Computed values

DFT-LDA gives platinum at a substitutional site in fcc iridium (Fm-3m) (substitution level 1/27) (remark: doubtful: it includes the strain energy of another functional's geometry) an energy of substitution of 0.29 eV.
DFT (PBEsol) predicts that iridium replacing rhodium in Al6 Co2 Ni3 Rh1 (P4mm) (substitution level 1/4) has a density of states N(E) averaged over approximately EF ± 0.4 eV of 0.459 states/eV per atom, a spin polarization around the Fermi energy of 2.84 % and a highest spin moment of any atom of 0.170 μB.
PET-MAD-S 1.6+D3(BJ) (machine-learned potential) gives Li2Y2I5Br3 (Cm) a volume of 33.9 Å³ per atom.
HSE12 predicts that the (110) surface of Fe1 Sc5 Zn4 (P4/mmm) (film 9.1 angstroms in thickness) has a computed energy band gap of 0.00 eV.
HSE06 hybrid DFT predicts that the (11-20) surface of In2 Ir1 Mg4 Pd1 (P-6m2) (film 4.6 angstroms in thickness) has a computed energy band gap of 0.00 eV.
mBEEF predicts that NbVO5 (Pnma) (remark: doubtful: it includes the strain energy of another functional's geometry) has an enthalpy of formation of -2.77 eV/atom.
r²SCAN+D3(BJ) predicts that the neutral nitrogen vacancy (site 1 of 2) in Co1 I1 N2 O2 (Pnma) (simulation box of 48 atoms) has a mean outward displacement of first-shell atoms from the defect site of -1.268 Å and a largest host-atom relaxation distance of 1.334 Å.
HSE06 hybrid DFT predicts that Cr1 Ru3 (P-6m2) has a computed energy band gap of 0.00 eV.
DFT (PBEsol) gives lithium replacing gold in Au4 Ti1 (C2/m) (substitution level 1/24) (remark: doubtful: the average over energy may be far from the value at the Fermi level itself, and can even change the other way) a density of states N(E) averaged over approximately EF ± 0.4 eV of 0.688 states/eV per atom.
r²SCAN+D3(BJ) predicts that Ca2 In2 S5 (P-3m1) has a direction-averaged hole mass mh (harmonic mean) of 0.744 m_0.
DFT (PBEsol) predicts that the (100) surface of Zr2Ge (I4/mmm) (3.9 Å film) has a surface energy per unit area of 1.94 J m-2.
HSEsol predicts that the (100) surface of CdZn3O4 (I-42m) (11.7 Å film) has an ionization potential (IP) of 7.28 eV.